DFT results

| formula | symmetry | method | remark | result |
|---|---|---|---|---|
| AuCoTe4 | P2/m, No. 10 | r2SCAN+rVV10 | - | C11 62.9 GPa; C12 25.4 GPa; C13 11.6 GPa; C22 137 GPa; C23 28.9 GPa; C33 68.8 GPa |
| Nd(HCO2)3 | R3m, No. 160 | DFT-r2SCAN | - | C11 136 GPa; C12 70.2 GPa; C13 53.5 GPa; C33 129 GPa; C44 32.6 GPa; C14 -9.5 GPa |
| As5Ba8S | I-4, No. 82 | r2SCAN+rVV10 | - | C11 70.7 GPa; C12 18.4 GPa; C13 17.3 GPa; C33 66.6 GPa; C44 13.8 GPa; C66 16.2 GPa |
| Sn2TaTi3 | Cmmm, No. 65 | DFT-r2SCAN | - | C44 75.7 GPa; C55 93.5 GPa; C66 58.8 GPa |
| C12H8CuN6O7 | C2/c, No. 15 | r2SCAN+rVV10 | - | C11 31.4 GPa; C12 16.2 GPa; C13 20.5 GPa; C22 28.3 GPa; C23 14.9 GPa; C33 35.7 GPa |
| PtC10N2H8Cl2F2 | P-1, No. 2 | r2SCAN+rVV10 | - | C24 -2.5 GPa; C25 -2.1 GPa; C26 -0.7 GPa; C34 -6.9 GPa; C35 -3.8 GPa; C36 -0.3 GPa |
| CoNiO6Y2 | R-3, No. 148 | r2SCAN+U | - | C15 -29.2 GPa |
| C18H6Ca3O12 | R-3 | r2SCAN+rVV10 | - | C11 142 GPa; C12 77.7 GPa; C13 27.5 GPa; C33 27.9 GPa; C44 0.3 GPa; C14 1.6 GPa |
| Al2Sn2Y | Cmcm, No. 63 | DFT-r2SCAN | elastically unstable | C44 22.1 GPa; C55 39.6 GPa; C66 -1.6 GPa |
| TiTaPdPt | P4mm | DFT-r2SCAN | - | C11 254 GPa; C12 187 GPa; C13 170 GPa; C33 258 GPa; C44 112 GPa; C66 118 GPa |
| AsGeS2Sc4 | P2/m, No. 10 | DFT-r2SCAN | - | C11 170 GPa; C12 48.8 GPa; C13 56.3 GPa; C22 169 GPa; C23 57.6 GPa; C33 158 GPa |
| CoCrO6Y2 | P2_1/c, No. 14 | r2SCAN+U | - | C44 125 GPa; C55 95.0 GPa; C66 119 GPa; C15 3.1 GPa; C25 2.7 GPa; C35 -4.8 GPa |
| PtSnTe | Pca21 | DFT-r2SCAN | - | C11 209 GPa; C12 56.6 GPa; C13 55.0 GPa; C22 204 GPa; C23 52.2 GPa; C33 212 GPa |
| C8H8Ag2N6O11Zn | P-1 | r2SCAN+rVV10 | - | C44 14.6 GPa; C55 9.7 GPa; C66 14.8 GPa; C14 -6.2 GPa; C15 -4.5 GPa; C16 -7.0 GPa |
| Al2CaZn3 | Cmcm, No. 63 | DFT-r2SCAN | - | C44 14.9 GPa; C55 36.1 GPa; C66 66.3 GPa |
| FO3PSr | P2_1/c, No. 14 | DFT-r2SCAN | - | C44 32.6 GPa; C55 23.1 GPa; C66 29.4 GPa; C15 -3.7 GPa; C25 -12.3 GPa; C35 -10.7 GPa |